Simulation summary

Calculations on orthorhombic BiMg4Sr2Sb3 (Amm2, No. 38) with HSE06 yield a maximum zone-centre vibrational frequency of the computational cell of 308.0 cm⁻¹.